At the r2SCAN+U level, FeO2Tl (No. 167) shows a K0 of 62 GPa. At the GGA-PBEsol level, Mg2NiRh5Si2 (P4/mbm) shows a K0 of 178 GPa. According to r²SCAN, AlBe8Mn16Si23 (No. 99) has a K0 of 216 GPa. At the r²SCAN level, BeCr2O4 (No. 227) shows a K0 of 213 GPa. At the r2SCAN+rVV10 level, MgZnS2 (I-42d) shows a K0 of 70 GPa. At the r2SCAN+rVV10 level, LiZn2ScS4 (Pmn21) shows a K0 of 58 GPa. According to r2SCAN+U, double perovskite MnNiO6Sc2 has a K0 of 201 GPa. At the r²SCAN level, CoPd11Y4 (No. 139) shows a K0 of 134 GPa.